Computed values

SrBi2O(BO3)2 in P6_3
functional: DFT-r2SCAN
volume per atom: 13.6 Å3/atom

LiSi7S in P-3m1
functional: r2SCAN+rVV10
volume per atom: 19.4 Å3/atom

ZnAl in R-3m
functional: DFT-r2SCAN
volume per atom: 15.1 Å3/atom

KScSe2 in R-3m
functional: DFT-PBEsol
volume per atom: 25.3 Å3/atom